* orthorhombic ordered NaCl₀.₆Br₀.₄ in Immm, orthorhombic: PBE electron band mass 0.36 m_e
* tetragonal Ba₃ZrTi₂O₉ in P4mm, tetragonal: PBEsol theoretical lowest direct bandgap 2.017 eV
* trigonal Ga₅AlN₆ in P31m, trigonal: GFN1-xTB (tight binding) cell volume per atom 12.8 Å³ per atom
* hexagonal boron nitride, -1.6% uniaxial deformation along [11̄00]: rev-vdW-DF2 lattice parameter along the a axis 2.482 angstrom, lattice parameter c 6.541 angstrom, D_calc 2.338 g/cm^3, avg. NN distance rNN 1.432 angstrom, shortest N–X distance (X in the first shell) 1.432 angstrom, d_max from N to its first coordination shell 1.444 angstrom; vs experiment: unstrained BN (hexagonal (h-BN), P63/mmc): a = 2.5, c = 6.6 Å, density 2.18 g/cm³